Calculations on a neutral Y-on-Fe antisite in YFeIn5 (P4/mmm) (28-atom cell, from the pure elements) with PBEsol yield a formation enthalpy of 0.90 eV.
With PBEsol, we obtain for a neutral vacancy on the Li sublattice in Heusler Ga2LiRh (64-atom supercell, elemental reference states) (remark: doubtful) a formation enthalpy of 0.72 eV.
Calculations on a neutral vacancy on the O sublattice (4-fold site) in monoclinic InIrO6Sr2 (C2/m) (30-atom supercell, elemental reference states) with vdW-DF2 (remark: doubtful: it includes the strain energy of another functional's geometry) yield a formation enthalpy of 3.09 eV.
With r2SCAN, we obtain for a neutral Al vacancy in Zr2Pd2Ag2InAl (P-4m2) (32-atom cell, from the pure elements) a formation enthalpy of 2.74 eV.
With optB88-vdW, we obtain for a neutral Mo vacancy (site 2 of 3) in VMo3Ga2C2 (P3m1) (32-atom cell, from the pure elements) (remark: doubtful: it includes the strain energy of another functional's geometry) a formation enthalpy of 0.91 eV.
Calculations on neutral H in an interstitial position in monoclinic potassium tetraiodoaurate(III) (KAuI4) (P21/c) (24-atom supercell, elemental reference states) with r2SCAN+rVV10 (remark: doubtful: it includes the strain energy of another functional's geometry) yield a formation enthalpy of 0.70 eV.
Calculations on a neutral vacancy on the Nb sublattice (8-fold site) in orthorhombic Nb3PdTi4 (Pmmm) (32-atom supercell, elemental reference states) with r2SCAN+SOC (remark: doubtful: it includes the strain energy of another functional's geometry) yield a formation enthalpy of 1.60 eV.
Calculations on a neutral vacancy on the Ta sublattice (site 1 of 3) in monoclinic C8Hf3NbTa4 (P2/m) (32-atom supercell, elemental reference states) with HSE06 (remark: doubtful: it includes the strain energy of another functional's geometry) yield a formation enthalpy of 6.37 eV.
With HSE06, we obtain for a neutral vacancy on the Al sublattice (next to 10 Al and 2 Ni) in cubic Al7Ni (Fm-3m) (supercell size: 64 atoms, chemical potential limit: Al-rich) (remark: doubtful: it includes the strain energy of another functional's geometry) a formation enthalpy of 0.78 eV.
With PBEsol, we obtain for neutral H in an interstitial position in tetragonal Ga2Pt9Y (P4/mmm) (24-atom supercell, elemental reference states) a formation enthalpy of 0.02 eV.
Calculations on a neutral V vacancy in V3Mn (Pm-3n) (32-atom cell, V-rich) with PBEsol yield a formation enthalpy of 3.16 eV.
Calculations on a neutral vacancy on the Fe sublattice (site 1 of 6) in tetragonal CoFe9MnPt (P4mm) (24-atom supercell, elemental reference states) with r2SCAN yield a formation enthalpy of 2.23 eV.
With GAM, we obtain for a neutral vacancy on the Y sublattice in tetragonal Ge3O2Sc4Y2 (I4/mmm) (33-atom supercell, elemental reference states) (remark: doubtful: it includes the strain energy of another functional's geometry) a formation enthalpy of 3.15 eV.
Calculations on a neutral vacancy on the Ca sublattice in tetragonal Ca2Pt4SnZn3 (P-4m2) (30-atom supercell, elemental reference states) with PET-MAD-S 1.6 (machine-learned potential) yield a formation enthalpy of 3.78 eV.
Calculations on a neutral Pd-on-Sb antisite in Ti8PdSi2Sb4 (C2) (30-atom cell, from the pure elements) with HSE06 (remark: doubtful: it includes the strain energy of another functional's geometry) yield a formation enthalpy of 1.65 eV.
With r2SCAN+SOC, we obtain for a neutral vacancy on the Pt sublattice (site 3 of 4) in tetragonal NbPt9Zn2 (P4/mmm) (24-atom supercell, elemental reference states) (remark: doubtful: it includes the strain energy of another functional's geometry) a formation enthalpy of 1.65 eV.
Calculations on a neutral Mg-on-Au antisite (4-fold site) in Sr2MgAu3Al4 (P-4m2) (30-atom cell, from the pure elements) with HSE06 (remark: doubtful: it includes the strain energy of another functional's geometry) yield a formation enthalpy of 1.09 eV.
With LDA, we obtain for a neutral vacancy on the Cl sublattice in rhombohedral Cl2GeY2 (R-3m) (35-atom supercell, elemental reference states) (remark: doubtful: it includes the strain energy of another functional's geometry) a formation enthalpy of 4.32 eV.
With MACE-MPA-0 (machine-learned potential), we obtain for a neutral vacancy on the Ge sublattice (site 1 of 3) in monoclinic Ge3Si (P21/m) (+2% biaxial strain in the (001) plane ({10-10} of the parent hexagonal lattice), 32-atom supercell, Ge-rich conditions) a formation enthalpy of 2.26 eV.
With HSE06, we obtain for a neutral vacancy on the Ga sublattice (next to 6 Cu, 7 Ga and 1 Sc) in monoclinic Cu5Ga7Sc (C2) (26-atom supercell, elemental reference states) (remark: doubtful: it includes the strain energy of another functional's geometry) a formation enthalpy of 1.27 eV.
With HSE06, we obtain for a neutral Cu-on-Pd antisite (next to 3 Cu, 5 In and 3 Ni) in PdNiCuIn2 (P3m1) (30-atom cell, from the pure elements) (remark: doubtful: it includes the strain energy of another functional's geometry) a formation enthalpy of 1.02 eV.
Calculations on neutral H in an interstitial position in trigonal Se10Sn4Ti (P-3m1) (45-atom supercell, elemental reference states) with rVV10 yield a formation enthalpy of 0.46 eV.
With LDA, we obtain for a neutral O vacancy (site 4 of 4) in BaGa4O7 (C2/c) (24-atom cell, from the pure elements) (remark: doubtful: it includes the strain energy of another functional's geometry) a formation enthalpy of 5.05 eV.
Calculations on a neutral Al-on-As antisite in InAl4AsSb4 (R3m) (70-atom cell, from the pure elements) with LDA (remark: doubtful: it includes the strain energy of another functional's geometry) yield a formation enthalpy of 2.48 eV.
With optB88-vdW, we obtain for a neutral Al-on-Au antisite defect (5-fold site) in tetragonal AlAu3Ca2Zn4 (P-4m2) (30-atom supercell, elemental reference states) (remark: doubtful: it includes the strain energy of another functional's geometry) a formation enthalpy of 0.89 eV.
Calculations on a neutral V vacancy in Ti3VWC5 (R3m) (40-atom cell, from the pure elements) with SCAN+rVV10 (remark: doubtful: it includes the strain energy of another functional's geometry) yield a formation enthalpy of 4.83 eV.
Calculations on a neutral As-on-P antisite defect (site 5 of 6) in triclinic Al2AsGa2P3 (P1) (32-atom supercell, elemental reference states) with HSE06 (remark: doubtful: it includes the strain energy of another functional's geometry) yield a formation enthalpy of 0.17 eV.
Calculations on a neutral Se vacancy (site 1 of 8) in Cd7HgSe8 (P3m1) (48-atom cell, from the pure elements) with PET-OMat-S (machine-learned potential) yield a formation enthalpy of 2.79 eV.
With WC, we obtain for a neutral Pt-on-Ga antisite defect (site 2 of 3) in orthorhombic Ba2Ga4PdPt3 (C222) (30-atom supercell, elemental reference states) (remark: doubtful: it includes the strain energy of another functional's geometry) a formation enthalpy of 0.64 eV.
Calculations on neutral Li in an interstitial position in monoclinic Cd5Mg3S6Se2 (Cm) (32-atom supercell, elemental reference states) with HSE06 (remark: doubtful: it includes the strain energy of another functional's geometry) yield a formation enthalpy of 0.65 eV.
With MACE-MPA-0 (machine-learned potential), we obtain for a neutral vacancy on the In sublattice in trigonal AsIn2P (P3m1) (36-atom supercell, elemental reference states) a formation enthalpy of 1.14 eV.
With rVV10, we obtain for neutral interstitial Hf in monoclinic HfSe3TeZr (Pm) (24-atom supercell, elemental reference states) (remark: doubtful) a formation enthalpy of -0.67 eV.